Pt4Ag in I4/m, tetragonal; r2SCAN+rVV10; formation enthalpy: 0.02 eV per atom
CrCo7 in Fm-3m, cubic, Mn atom occupying a Cr lattice site (Mn(Cr)), site fraction 1/4; r2SCAN; mean density of states in a window of roughly ±0.4 eV centred on EF: 0.828 states/eV per atom; degree of spin polarisation around EF: -19.96 %; total spin magnetic moment of the cell: 57.92 Bohr magnetons; maximum site-projected spin moment: 3.439 Bohr magnetons
TiSi3C4 in P3m1, trigonal, Ta atom occupying a Ti lattice site (Ta(Ti)) (site 2 of 2), 12.5% Ta-doped; r2SCAN; a: 3.129 Å; c-axis length: 20.82 Å; average distance from the impurity site to the 4 nearest atoms: 2.019 Å; relative change in mean atomic volume: 0.408 %
HfVS2Se2 in Pm, sheet, 2 layers; vdW-DF2; mean density of states in a window of roughly ±0.2 eV centred on EF: 0.415 states/eV per atom; degree of spin polarisation around EF: 82.70 %; maximum site-projected spin moment: 1.163 Bohr magnetons
Zr5TaSb2 in C2/c, neutral Sb-on-Ta antisite, 32-atom cell; HSE06; mean density of states in a window of roughly ±0.4 eV centred on EF: 0.587 states/eV per atom
Ni9SiSb2 in P4/mmm, tetragonal; PBEsol; mean density of states in a window of roughly ±0.4 eV centred on EF: 0.690 states/eV per atom
Y4Pd3Ge in Pmm2, neutral Y vacancy (next to 4 Ge and 3 Pd), 32-atom cell, from the pure elements; PET-OMat-S (machine-learned potential); formation enthalpy: 3.01 eV
silicon disulfide in Pna2_1, orthorhombic, (010) slab, 11.6 Å slab; r2SCAN; E_vac − E_CBM: 3.93 eV
TiSn3S6Se2 in P3m1, trigonal, neutral S vacancy (V(S)) (site 4 of 6), 36-atom simulation cell, with respect to the elemental phases; HSE06+D3(BJ) (remark: doubtful: it includes the strain energy of another functional's geometry); formation enthalpy: 1.90 eV
WSi, slab model of the (101) surface, around 11 angstroms thick, outermost silicon swapped out for carbon; HSE06; work function φ: 4.99 eV
InGa5Se5S in Cm, monoclinic, neutral Ga vacancy (V(Ga)) (site 2 of 5), 36-atom simulation cell, with respect to the elemental phases; HSE06+D3(BJ) (remark: doubtful: it includes the strain energy of another functional's geometry); formation enthalpy: 3.77 eV
Ga10Al6PSe13S2 in P3m1, trigonal, large pair separation; rVV10 (remark: doubtful); calculated gap between the highest occupied and lowest unoccupied levels: 0.000 eV
AlB2-type yttrium diboride, O atom occupying a B lattice site (O(B)), site fraction 1/16; LDA (remark: doubtful: it includes the strain energy of another functional's geometry); energy of substitution: -2.60 eV
Ni4AuIn in F-43m, cubic; r2SCAN+rVV10 (remark: not the ground state; doubtful); mean density of states in a window of roughly ±0.4 eV centred on EF: 0.980 states/eV per atom
Sr2Mg6Zn3 in P-62m, hexagonal; MACE-MPA-0 (machine-learned potential); cell volume per atom: 26.2 Å³ per atom
Ca3Ag2F8 in P2/m, monoclinic, (100) slab, 6.7 Å slab; HSE06; calculated Eg: 4.02 eV
Cu2ZnAlTe4 in I-42m, tetragonal, neutral Cu vacancy (V(Cu)), 32-atom simulation cell, with respect to the elemental phases; r2SCAN; formation enthalpy: 0.94 eV
In5Bi in R32, neutral O interstitial, 24-atom cell, In-rich; SevenNet-l3i5 (machine-learned potential) (remark: doubtful: the cells may differ in a second way, such as a distortion that only some of them made, so their differences needn't come from the stated change); formation enthalpy: -2.06 eV
SrAl4O7 in C2/c, Pb substituting for Al (site 1 of 2), 1 in 16; r2SCAN; total spin magnetic moment of the cell: 1 Bohr magnetons; maximum site-projected spin moment: 0.268 Bohr magnetons
NbWRuCo5 in Pmm2, orthorhombic, neutral W antisite on the Ru site (W(Ru)), 32-atom simulation cell, with respect to the elemental phases; HSE06 (remark: doubtful: it includes the strain energy of another functional's geometry); formation enthalpy: 1.22 eV
Cu2HgSnS2Se2 in C2, monoclinic, neutral Hg vacancy (V(Hg)), periodic cell with 32 atoms; r2SCAN; mean radial displacement of the defect's first coordination shell (positive outward): -0.195 Å; displacement d_max of the most displaced host atom: 0.264 Å
LiIrBi2O6 in R3, rhombohedral; vdW-DF-cx; mean density of states in a window of roughly ±0.4 eV centred on EF: 0.466 states/eV per atom
InGa4AlP6 in Pmm2, orthorhombic, B atom occupying a Ga lattice site (B(Ga)) (site 2 of 4), site fraction 1/8; BLYP+D3; calculated maximum gap around the Fermi energy: 1.194 eV; calculated gap between the highest occupied and lowest unoccupied levels: 1.194 eV
double perovskite MgLa2ZrO6, (010) slab, 5.8 Å slab; TM; ionization energy: 5.11 eV
K2YSbS4 in P2/m, monoclinic, neutral S vacancy (V(S)) (next to 2 Sb and 1 Y), 32-atom simulation cell, with respect to the elemental phases; HSE06 (remark: doubtful: it includes the strain energy of another functional's geometry); formation enthalpy: 2.68 eV
CaCuSn in P4/nmm, tetragonal, Ni atom occupying a Cu lattice site (Ni(Cu)), site fraction 1/8; r2SCAN+rVV10; energy of substitution: 0.01 eV
CrRh3 in Pm-3m; OFR2; mean density of states in a window of roughly ±0.4 eV centred on EF: 1.069 states/eV per atom; degree of spin polarisation around EF: 25.51 %; maximum site-projected spin moment: 2.290 Bohr magnetons
PdNiCu2 in R-3m, rhombohedral, (11-20) slab, 7.8 Å slab; LDA; calculated Eg: 0.00 eV
In5Ga2PSb6 in Cm, neutral Ga vacancy (site 1 of 2), 42-atom cell; SCAN (remark: doubtful); total spin magnetic moment of the cell: 0.925 Bohr magnetons
BaAlSnH, slab model of the (11-20) surface, ca. 11 Å thick, in the ordered crystal's own setting, outermost H sites occupied by Cl; r2SCAN; calculated direct band gap: 0.749 eV
Hf3Ge2 in P4/mbm, Ca substituting for Hf (4-fold site), 1 in 18; r2SCAN; energy of substitution: 1.62 eV
InGa2Al3P6 in R3, rhombohedral; r2SCAN; directional harmonic mean hole mass ⟨1/mh*⟩⁻¹: 0.340 m_0